First-principles data

At the rev-vdW-DF2 on r2SCAN+rVV10 geometries level, the reaction Si-H + HF → Si-F + H2 of one molecule with one Si-H bond in hydrogenated amorphous silicon carbonitride (SiCN:H) with 21% H (modelled as Si46N32C26H28) (at one 1.49 Å bond picked for a low transition state, with the attacked Si bonded to 1 H, 1 N and 2 C, and the leaving H to 1 Si) (remark: not checked against measurements; the glass is a bond-switching model; other bonds change too; this glass's gap and easiest reactions may be those of defects) shows an insertion energy of the intact molecule from the gas phase to a site beside the bond in the empty glass of -0.29 eV. According to PBE0-D3(BJ) on r2SCAN+rVV10 geometries, the reaction Si-N + NH3 → Si-NH2 + H-N of one molecule with one Si-N bond in a-SiCN:H with 39 at.% H (modeled as Si$_{36}$N$_{22}$C$_{28}$H$_{54}$) (at one representative 1.72 Å Si–N bond, attacked Si coordinated by 3 N and 1 C, leaving N by 1 H and 2 Si at 118° and 128° to that bond) (remark: not checked against measurements; the glass is a bond-switching model) has an insertion energy of the intact molecule from the gas phase to a site beside the bond in the empty glass of 0.27 eV. According to rev-vdW-DF2 on r2SCAN+rVV10 geometries, the reaction Si-O + H2O → Si-OH + H-O of one molecule with one Si-O bond in borophosphosilicate glass (Si$_{28}$B$_6$P$_4$O$_{75}$, B:P:Si = 3:2:14) (for one 1.62 Å Si–O bond chosen for its low-energy transition state, attacked Si coordinated by 4 O, leaving O by 2 Si, Si–O–Si angle 133°) (remark: not checked against measurements; the glass is a bond-switching model) has an insertion energy of the intact molecule from the gas phase to a site beside the bond in the empty glass of -0.95 eV. At the rev-vdW-DF2 on r2SCAN+rVV10 geometries level, the reaction Si-C + H2O → Si-OH + H-C of one molecule with one Si-C bond in hydrogenated amorphous silicon carbide (a-SiC:H, 42 at.% H, Si$_{40}$C$_{44}$H$_{60}$ cell) (one typical bond, r(Si–C) = 1.86 Å, CN(attacked Si) = 1 H + 3 C, CN(leaving C) = 4 Si, θ at C = 95°, 104°, 109° relative to the bond) (remark: not checked against measurements; the glass is a bond-switching model) shows an insertion energy of the intact molecule from the gas phase to a site beside the bond in the empty glass of -0.16 eV. According to rev-vdW-DF2 on r2SCAN+rVV10 geometries, the reaction Si-OH + NH3 → Si-NH2 + H2O of one molecule with one Si-OH bond in a-SiO$_2$ (1 OH per 6 Si, Si$_{36}$O$_{75}$H$_6$ supercell) (one 1.61 Å bond chosen for a low-energy saddle point, first coordination shell 4 O around the attacked Si and 1 H + 1 Si around the leaving O, whose bond angle is 125°) (remark: not checked against measurements; the glass is a bond-switching model; other bonds change too) has an insertion energy of the intact molecule from the gas phase to a site beside the bond in the empty glass of -0.25 eV. According to rev-vdW-DF2 on r2SCAN+rVV10 geometries, the reaction Si-H + HF → Si-F + H2 of one molecule with one Si-H bond in silicon-rich hydrogenated amorphous silicon nitride (SiN:H) with 13% H (modelled as Si52N56H16) (at one 1.48 Å bond picked as typical, with the attacked Si bonded to 1 H and 3 N, and the leaving H to 1 Si) (remark: not checked against measurements; the glass is a bond-switching model) has an insertion energy of the intact molecule from the gas phase to a site beside the bond in the empty glass of -0.41 eV. At the r2SCAN+rVV10 level, the reaction Ti-O + H2O → Ti-OH + H-O of one molecule with one Ti-O bond in a-TiO$_2$ (for cleavage of one 1.88 Å bond selected for a low transition-state energy, where the attacked Ti has 5 O neighbors and the departing O has 3 Ti neighbors, with angles of 101° and 127° to the bond at that O) (remark: not checked against measurements; a learned potential made the glass; other bonds change too; the search is unsure in glasses with a metal) shows an insertion energy of the intact molecule from the gas phase to a site beside the bond in the empty glass of -1.04 eV. At the rev-vdW-DF2 on r2SCAN+rVV10 geometries level, the reaction Si-O + HCl → Si-Cl + H-O of one molecule with one Si-O bond in porous carbon-doped oxide (SiCOH) with a methyl-to-silicon ratio of 2:3 (Si$_{27}$C$_{18}$O$_{45}$H$_{54}$ supercell) (site selected for a low-energy activated complex, Si–O distance 1.64 Å, first shell of 3 O and 1 C for the attacked Si and 2 Si for the leaving O, Si–O–Si = 133°) (remark: not checked against measurements; the glass is a bond-switching model) shows an insertion energy of the intact molecule from the gas phase to a site beside the bond in the empty glass of -0.40 eV. According to r2SCAN+rVV10, the reaction B-N + H2O → B-OH + H-N of one molecule with one B-N bond in SiBCN glass (H atomic fraction 8%, model stoichiometry Si$_{28}$B$_{24}$N$_{54}$C$_8$H$_{10}$) (for one 1.45 Å bond chosen for a low-energy transition state, attacked B bonded to 3 N, leaving N bonded to 1 H and 2 B at 104° and 118° to that bond) (remark: not checked against measurements; the glass is a bond-switching model; other bonds change too; this glass's gap and easiest reactions may be those of defects) has an insertion energy of the intact molecule from the gas phase to a site beside the bond in the empty glass of -1.10 eV. According to r2SCAN on r2SCAN+rVV10 geometries, the reaction Si-H + HF → Si-F + H2 of one molecule with one Si-H bond in amorphous hydrogenated silicon nitride (SiN:H) with 20 atomic percent hydrogen (simulation cell Si$_{44}$N$_{62}$H$_{26}$) (one bond (1.47 Å) selected as representative, nearest neighbors of the attacked Si: H 1.47 Å, N 1.72 Å, N 1.75 Å, N 1.85 Å, leaving H bonded to 1 Si) (remark: not checked against measurements; the glass is a bond-switching model; other bonds change too) has an insertion energy of the intact molecule from the gas phase to a site beside the bond in the empty glass of -0.02 eV. According to rev-vdW-DF2 on r2SCAN+rVV10 geometries, the reaction Si-CH3 + HF → Si-F + CH4 of one molecule with one Si-CH3 bond in Si$_{22}$C$_{22}$O$_{33}$H$_{66}$ supercell representing low-k OSG (SiCOH) with one terminal methyl per Si (single site chosen for a low-energy product: bond length 1.85 Å, Si under attack with 3 O and 1 C neighbors, departing C with 3 H and 1 Si neighbors and angles to the bond of 110°, 110° and 113°) (remark: not checked against measurements; the glass is a bond-switching model) has an insertion energy of the intact molecule from the gas phase to a site beside the bond in the empty glass of -0.20 eV. At the r2SCAN on r2SCAN+rVV10 geometries level, the reaction Si-O + NH3 → Si-NH2 + H-O of one molecule with one Si-O bond in PSG with a cation fraction P/(P + Si) of 1/9 (model Si$_{32}$P$_4$O$_{74}$) (one typical bond, r = 1.6 Å, θ(Si–O–Si) = 161°, nearest neighbors of attacked Si: 4 O, of leaving O: 2 Si) (remark: not checked against measurements; the glass is a bond-switching model) shows an insertion energy of the intact molecule from the gas phase to a site beside the bond in the empty glass of -0.21 eV.